Simulation summary

| compound | space group | theory | Allen–Dynes logarithmic average frequency [meV] | intrinsic London penetration depth [nm] | intrinsic coherence length ξ0 [nm] | spread of SC gap Δ(k) over the FS [%] | electron–phonon coupling constant times mean square phonon energy [meV²] |
|---|---|---|---|---|---|---|---|
| hexagonal Pt₃Pd | P6₃/mmc | DFT-PBEsol | 11.0 | 38 | 156 | 60 | 102 |